When AgAuI₂Cl₂ [C2/c, No. 15] is calculated with r2SCAN+rVV10, the energy above hull is 5 meV/atom, the cohesive energy is 2.44 eV/atom, the density is 5.90 g/cm³ and the formation energy with spin-orbit coupling is -0.358 eV/atom.

When Nd₄N₂Se₃ [C2/c, No. 15] is calculated with r2SCAN meta-GGA, the electron mass (at 24° from [10−1]) is 0.57 m_e, the electron mass (at 13° from [101]) is 0.73 m_e and the electron mass (along b) is 3.0 m_e.

When Cu2Ga2Te3Se [C2] is calculated with r2SCAN+rVV10, the mean Bader charge (Cu) is 0.26 e, the mean Bader charge (Ga) is 0.77 e, the mean Bader charge (Te) is -0.44 e and the mean Bader charge (Se) is -0.73 e.

We ran HSE06 hybrid DFT on La₂O₂Te [I4/mmm, No. 139] and found that its calculated band gap is 2.78 eV.

We ran r2SCAN meta-GGA on barium chromium sulfide (BaCr₄S₇) [P2₁/c, No. 14] and found that its magnetic moment is 0.00 μB per atom.

When Eu3Al2P4 [C2/c] is calculated with r2SCAN meta-GGA, the formation energy is -1.20 eV per atom.

We ran r2SCAN + spin-orbit coupling on ordered Sn₀.₇₅Ge₀.₂₅S [Pm, No. 6] and found that its valence spin splitting is 3 meV and its conduction spin splitting is 44 meV.

We ran r2SCAN meta-GGA on the Ba-Pt-In-Ga compound BaPt₂InGa [P4/nmm, No. 129] and found that its electrons per atom (filled shells, In 5p) is 2.1, its band centre from the Fermi level (filled shells, In 5p) is -3.33 eV, its electrons per atom (filled shells, Ga 4s) is 1.4, its band centre from the Fermi level (filled shells, Ga 4s) is -6.66 eV, its electrons per atom (filled shells, Ga 4p) is 2.3 and its band centre from the Fermi level (filled shells, Ga 4p) is -3.24 eV.

When magnesium nickel manganese fluoride (MgNiMnF₆) [P3̄1c, No. 163] is calculated with r2SCAN+U, the mean spins with what they induce (Ni) is 2 μB and the mean spins with what they induce (Mn) is 5 μB.

We ran r2SCAN meta-GGA on yttrium bismuth oxide (Y₃BiO₃) [C2/m, No. 12] and found that its electron effective mass is 2.00 electron masses.

When C₁₃H₁₉N₃S₂ [P1̄, No. 2] is calculated with r2SCAN+rVV10 shifted to the HSE06 gap, the calculated onset above band gap is 0.07 eV, the onset of direct absorption at 10 per μm is 2.72 eV, the direct absorption at 589 nm is 0.00 per μm and the efficiency of an ideal solar cell 0.5 μm thick by direct absorption is 6.6 %.

When the Pt-Au-Zn compound Pt₂AuZn₆ [Immm, No. 71] is calculated with r2SCAN meta-GGA, the volume is 17.2 Å³ per atom.

When thulium neptunium nitride (Tm₂NpN₄) [Pbam, No. 55] is calculated with HSE06 hybrid DFT (remark: 4f levels left out), the calculated least direct gap is 2.63 eV.

We ran r2SCAN meta-GGA on the Ti-V-Ru compound Ti₂V₂Ru [I4/mmm, No. 139] and found that its absorption of a small sphere in water (400 to 700 nm) is 9.7 μm²/μm³ and its absorption of a small sphere in water (700 to 1350 nm) is 4.5 μm²/μm³.

We ran r2SCAN+U on BiMg30FeO32 [P4/mmm] and found that its site moments (Fe) is 2.69 μB.

We ran r2SCAN meta-GGA on strontium indium phosphide (Sr₄InP) [P4/mmm, No. 123] and found that its reflectance (450 nm) is 33 %, its reflectance (550 nm) is 31 %, its reflectance (633 nm) is 28 % and its reflectance (650 nm) is 28 %.

We ran r2SCAN meta-GGA on zirconium tantalum boride (ZrTaB₄) [P6/mmm, No. 191] and found that its quadrupole coupling size (Ta) is 365 MHz, its highest NQR line (Ta) is 78.2 MHz and its field gradient Vzz (B) is 0.01 ×10²¹ V/m².

We ran r2SCAN + spin-orbit coupling on C₈H₉N₃O₂S₂ [P1̄, No. 2] and found that its valence spin splitting is 0.00 meV, its valence spin splitting coefficient α is 0.00 eV Å, its conduction spin splitting is 0.00 meV and its conduction spin splitting coefficient α is 0.00 eV Å.

When the Hf-Rh-Ir-In compound HfRhIrIn [I4̄m2, No. 119] is calculated with r2SCAN meta-GGA, the colour CIELAB (L*) is 75, the colour CIELAB (a*) is 3, the colour CIELAB (b*) is 3 and the colour CIELAB (C*) is 4.

We ran r2SCAN meta-GGA on palladium indium telluride (Pd₈In₂Te) [P4/mmm, No. 123] and found that its states at the Fermi level per eV per atom of its element (Pd 4d) is 0.19, its states at the Fermi level per eV per atom of its element (In 5s) is 0.11, its states at the Fermi level per eV per atom of its element (In 5p) is 0.12, its states at the Fermi level per eV per atom of its element (Te 5s) is 0.020 and its states at the Fermi level per eV per atom of its element (Te 5p) is 0.48.

When yttrium scandium telluride (Y₃ScTe₆) [R3̄, No. 148] is calculated with r2SCAN+rVV10, the nearest neighbours (Sc–Te) is 2.88 Å and the nearest neighbours (Y–Te) is 3.02 Å.

We ran r2SCAN meta-GGA on Tl₂Ag(CO₃)₂ [C2/m, No. 12] and found that its electrons per atom (filled shells, Tl 6s) is 1.9, its band centre from the valence band top (filled shells, Tl 6s) is -2.87 eV, its electrons per atom (filled shells, Tl 6p) is 0.6, its band centre from the valence band top (filled shells, Tl 6p) is -3.85 eV, its electrons per atom (filled shells, Ag 4d) is 9.5 and its band centre from the valence band top (filled shells, Ag 4d) is -3.38 eV.

When the Sr-Ca-Mg-Au compound SrCa₂MgAu₄ [R3̄m, No. 166] is calculated with r2SCAN meta-GGA, the states at Fermi level with spin-orbit coupling is 0.50 per eV per atom.

When ZnNi₃B₄O₁₀ [P1, No. 1] is calculated with r2SCAN+U, the gap slope with pressure is 20.8 meV/GPa, the calculated gap slope with log volume is -2.84 eV, the calculated least direct gap slope with log volume is -3.15 eV, the log moment slope with log volume is 0.01 and the hydrostatic bulk modulus is 136 GPa.

When Zr2Pd4Zn3 [C2/m] is calculated with r2SCAN meta-GGA, the formation energy is -0.62 eV per atom.

When strontium manganese nitride (Sr₄MnN₄) [Pnma, No. 62] is calculated with HSE06 hybrid DFT, the sizes of the largest moments within atomic spheres (Mn) is 0.86 μB.

When CuGeON [Pmc2₁, No. 26] is calculated with r2SCAN meta-GGA, the mean Bader charge (Cu) is 0.51 e, the mean Bader charge (Ge) is 2.32 e, the mean Bader charge (O) is -1.30 e and the mean Bader charge (N) is -1.52 e.

When yttrium niobium carbide (YNbC₂) [Pnma, No. 62] is calculated with r2SCAN meta-GGA, the reflectance (450 nm) is 40 %, the reflectance (550 nm) is 44 %, the reflectance (633 nm) is 46 % and the reflectance (650 nm) is 47 %.

We ran r2SCAN+U+rVV10 on Cs2MoI5Br [I4mm] and found that its nearest neighbours (Mo–Br) is 2.63 Å, its nearest neighbours (Mo–I) is 2.81 Å and its nearest neighbours (Cs–I) is 3.87 Å.

When the Co-Pd-Pt compound CoPd₂Pt [P4mm, No. 99] is calculated with r2SCAN meta-GGA, the colour CIELAB (L*) is 87, the colour CIELAB (a*) is 1, the colour CIELAB (b*) is 3 and the colour CIELAB (C*) is 4.

When the Ca-Pt-Zn compound CaPtZn₂ [Cmcm, No. 63] is calculated with r2SCAN meta-GGA (remark: metallic, and in good metals electrons carry most of the heat), the bulk over shear modulus is 2.55, the longitudinal sound speed is 3.31 km/s, the transverse sound speed is 1.68 km/s, the mean sound speed is 1.88 km/s, the Debye temperature is 210 K and the minimum lattice thermal conductivity is 0.52 W/(m K).

We ran r2SCAN meta-GGA on Zr4AgAuN2 [Amm2] and found that its interband ε2 (3 eV) is 11 and its interband ε2 (5 eV) is 8.7.